| Crystal | Space group | Case | Method | Remark | CBM effective mass [m₀] |
|---|---|---|---|---|---|
| wurtzite magnesium monoxide | No. 186 | on the lattice of ZnO | PBE+D3(BJ) | - | 0.35 |
| Ge1 O6 Ti2 Zn1 | No. 146 | -3% biaxial strain in the (0001) plane | DFT-PBEsol | - | 1.47 |
| Hf1 O8 Si3 | No. 12 | - | DFT-PBEsol | - | 0.84 |
| alpha-ferric fluoride | - | - | revPBE | not the ground state; doubtful | 2.00 |
| Ga1 Mg1 O4 Sc1 | No. 160 | +3% biaxial strain in the (0001) plane, other dimensions held | DFT (r2SCAN) | - | 0.42 |
| Pb2BiTaO6 | Amm2 | +1.12% shear strain between [001] and [100] | rSCAN | - | 0.55 |
| In1 O7 Sc1 Si2 | No. 5 | - | DFT-PBEsol | - | 0.52 |
| H2 O1 Sn2 | No. 12 | +1.5% biaxial strain in the (010) plane, other dimensions held | rev-vdW-DF2 | - | 0.71 |
| pyrochlore-type indium pyrosilicate | - | - | DFT-PBE | - | 0.26 |
| As2 Ga2 In3 P3 | No. 44 | - | DFT (r2SCAN) | - | 0.06 |
| Al5 As3 P2 | No. 160 | - | DFT (LDA) | - | 0.31 |
| Ag7 Na1 O4 | No. 166 | - | DFT-PBE | - | 2.47 |